Computed values

According to r²SCAN, an Alᵢ center in zinc-blende ZnS (F4̄3m) (remark: the guest may have taken a host atom's site; this charge state isn't settled) has a dNN(Al–S) at q = +3 of 2.23 Å and a dNN(Al–S) at q = +1 of 2.36 Å. At the DD-RSH-CAM level, interstitial Al in stibnite Sb2S3 (Pnma) (remark: this charge state isn't settled) shows a dNN(Al–S) at q = +3 of 2.22 Å and a dNN(Al–S) at q = +1 of 2.23 Å.